DFT results

* TaCl5 on fluorinated anatase TiO2(101) (5.2 terminal and 5.2 bridging F per nm²), molecularly adsorbed at 0.86 per nm²: r2SCAN+rVV10 min. d(Ta–F), adsorbate Ta to surface F 2.28 angstrom, largest change in d(Ta–Cl) from the free to the adsorbed molecule 0.066 angstrom